First-principles data

r²SCAN gives an O atom (bonded to 2 In, 1 Ga and 1 Zn; 3.69 Å from the defect) at an O vacancy holding one H (charge -1; as H on metal; the missing O was bonded to 1 In, 1 Ga and 1 Zn; nearest metals Ga at 1.4 Å, In at 1.7 Å, Zn at 2.2 Å, Zn at 3.3 Å and In at 3.5 Å) in non-crystalline InGaZnO$_{4}$ (remark: not checked against measurements; a learned potential made the glass; metals trap two of the electrons, and in HSE06 such forms are almost never as stable as charge +1; without the cell's charged background, about 0.2 eV higher per unit of positive charge; with the core hole its sign may differ) an initial-state O 1s binding energy relative to the average for oxygen in the defect-free film of -0.20 eV and a change in the atom's initial-state O 1s binding energy on introducing the defect of 0.08 eV.
r²SCAN predicts that an O atom (bonded to 1 In and 2 Ga; 2.63 Å from the defect) at interstitial H (charge -1; as a hydroxyl; nearest metals Ga at 2.4 Å, Ga at 2.5 Å, Ga at 2.9 Å, In at 3.1 Å and Ga at 3.3 Å) in non-crystalline In–Ga–Zn oxide with [In]:[Ga]:[Zn] = 1:4:1 (remark: not checked against measurements; a learned potential made the glass; metals trap two of the electrons, and in HSE06 such forms are almost never as stable as charge +1; without the cell's charged background, about 0.2 eV higher per unit of positive charge; with the core hole its sign may differ) has an initial-state O 1s binding energy relative to the average for oxygen in the defect-free film of -0.32 eV and a change in the atom's initial-state O 1s binding energy on introducing the defect of -0.32 eV.
r²SCAN gives an O atom (bonded to 2 In and 1 Ga; 4.00 Å from the defect) at an O vacancy holding one H (charge +1; as H on metal; the missing O was bonded to 1 In and 2 Zn; nearest metals Zn at 1.8 Å, In at 2.0 Å, Zn at 2.8 Å, Zn at 2.9 Å and Zn at 3.0 Å) in non-crystalline In–Ga–Zn oxide with [In]:[Ga]:[Zn] = 1:1:2 (remark: not checked against measurements; a learned potential made the glass; without the cell's charged background, about 0.2 eV higher per unit of positive charge; with the core hole its sign may differ) an initial-state O 1s binding energy relative to the average for oxygen in the defect-free film of -0.26 eV and a change in the atom's initial-state O 1s binding energy on introducing the defect of -0.13 eV.
r²SCAN predicts that an O atom (bonded to 3 In and 1 Zn; 2.95 Å from the defect) at an O vacancy holding two H (charge +2; as one H on metal and a hydroxyl; the missing O was bonded to 3 In; nearest metals In at 2.1 Å, In at 2.1 Å, In at 2.3 Å, In at 3.4 Å and In at 3.6 Å) in non-crystalline In-Zn oxide of metal composition In:Zn = 5:1 (remark: not checked against measurements; a learned potential made the glass; includes a lasting rearrangement of the glass; without the cell's charged background, about 0.2 eV higher per unit of positive charge; with the core hole its sign may differ) has an initial-state O 1s binding energy relative to the average for oxygen in the defect-free film of 0.29 eV and a change in the atom's initial-state O 1s binding energy on introducing the defect of 0.14 eV.